According to BEEF-vdW, orthorhombic Au-Ag-Bi compound Au<sub>2</sub>Ag<sub>6</sub>Bi in #71 has a formation energy of 0.02 eV/atom. At the OFR2 level, cubic Ti<sub>3</sub>GaC (titanium gallium carbide) in #221 shows a formation energy of -0.70 eV/atom. At the BLYP level, tetragonal CuInGa<sub>4</sub>Se<sub>8</sub> (copper indium gallium selenide) in #111 shows a formation energy of -0.59 eV/atom. At the DFT-LDA level, hexagonal MnNiSi (manganese nickel silicide) in #194 shows a formation energy of -0.45 eV/atom. According to r²SCAN, tetragonal Rh-Co-Al compound Rh<sub>2</sub>CoAl<sub>4</sub> in #123 has a formation energy of -0.80 eV/atom. At the HSE level, tetragonal Pd-Ni-In-Sn compound PdNiInSn in #99 (remark: doubtful: it includes the strain energy of another functional's geometry) shows a formation energy of -0.32 eV/atom. At the DFT-LDA level, hexagonal As1 C2 Cd1 Zr4 in #187 (remark: doubtful: it includes the strain energy of another functional's geometry) shows a formation energy of -0.82 eV/atom. According to revTPSS, TaMo2W3Al2 in C2 (remark: doubtful: it includes the strain energy of another functional's geometry) has a formation energy of -0.15 eV/atom. According to GGA-PBEsol, orthorhombic Mn-Fe compound MnFe<sub>2</sub> in #63 has a formation energy of -0.07 eV/atom. At the BLYP level, monoclinic La<sub>2</sub>Mo<sub>2</sub>Al<sub>2</sub>C (lanthanum molybdenum aluminum carbide) in #12 (remark: doubtful: it includes the strain energy of another functional's geometry) shows a formation energy of -0.32 eV/atom. According to PET-MAD-S 1.6 (machine-learned potential), C8H4As2 in P21/c (remark: doubtful: it includes the strain energy of another functional's geometry) has a formation energy of 0.38 eV/atom. According to MACE-MPA-0 (machine-learned potential), monoclinic I4 O12 Rb1 Sc1 in #5 has a formation energy of -1.17 eV/atom.